InGaZnO4 quenched into the amorphous state at 270 K ps⁻¹, O atom (neighbours Zn at 1.85 Å (which has 3 O), In at 2.03 Å (4 O), In at 2.22 Å (6 O); 3.19 Å from the defect) at an O vacancy (charge +2; the missing O was bonded to 2 In and 1 Zn; nearest metals Zn at 2.0 Å, In at 2.0 Å, In at 2.6 Å, Ga at 3.1 Å and Ga at 3.2 Å), 1 eV broadening, energy scale calibrated to ZnO's measured peak
functional: r2SCAN with half a core hole
remark: such values missed their lab check; a learned potential made the glass
onset of the O K-edge absorption (where the cross-section reaches 0.25 Mb): 530.83 eV
centroid of the O K-edge absorption (over 528 to 548 eV): 538.50 eV
peak energy of the O K-edge absorption (1st of 3 peaks): 533.9 eV
peak energy of the O K-edge absorption (2nd of 3 peaks): 539.9 eV
peak energy of the O K-edge absorption (3rd of 3 peaks): 543.7 eV